DFT results

Task: estimate the PBEsol with spin-orbit coupling in second variation result for Co3Hf in R-3m, no. 166.
Answer: PBEsol orbital moment on the atom with the largest magnetic moment 0.12 μ_B